Calculated properties

Mg3PCl3 (space group Pm) was studied in GGA-PBEsol (remark: doubtful), where its hole eff. mass (directional harmonic avg.) equals 0.614 m_0.
Within r²SCAN+D3(BJ)-ATM, MgHg3ZnTe5 (space group R3m) (remark: doubtful: the gap is so narrow that the bands may be inverted) is found to have a hole eff. mass (directional harmonic avg.) of 0.072 m_0.